DFT results

| crystal | symmetry | case | functional | calculated smallest direct gap [eV] |
|---|---|---|---|---|
| (112̄0) AgSr₂O₂Br surface | #166 | 6.0 Å thick | HSE06 hybrid DFT | 3.144 |
| (100) AlZn₂NO₂ surface | #36 | 4.7 Å thick | GW (G₀W₀@PBEsol) | 4.514 |
| ZnSeF | C2 | (100) surface, 13.6 Å film | HSEsol | 2.271 |
| (112̄0) InAg₂ScO₄ surface | #164 | 8.1 Å thick | TM | 1.038 |
| (110) AuLa₂P₂O surface | #12 | 8.0 Å thick | HSE06 hybrid DFT | 1.001 |
| Na₃Fr₂Br₅ | #12 | - | r2SCAN+rVV10 | 4.263 |
| (100) In₂TeS₄ surface | #87 | 7.3 Å thick | HSE06 hybrid DFT | 2.757 |
| (100) Al₂Ga₄AsSb₅ surface | #5 | 6.4 Å thick | r2SCAN+D3(BJ)-ATM | 0.340 |